{"compound": "a free-standing (010) film of 4 cation layers cut from antipolar orthorhombic (Pbca) HfO2", "system": "indexed on a 10.0 × 5.2 × 5.0 Å cell, bare", "method": "r2SCAN+rVV10", "remark": "not checked against measurements", "energy of the uncleaved crystal above the bulk monoclinic phase (space group P21/c) [meV per cation]": 24.0}
{"compound": "unsupported 6-cation-layer Hf0.5Zr0.5O2 (110) slab cleaved from the tetragonal P42/nmc phase", "system": "indexed on a 3.6 × 3.6 × 5.2 Å cell, Hf and Zr in alternate planes, with 1 × (3 O replaced by 2 N) on each face per 26 Å² cell", "method": "r2SCAN+rVV10", "remark": "not checked against measurements", "energy of the uncleaved crystal above the bulk monoclinic phase (space group P21/c) [meV per cation]": 94.9}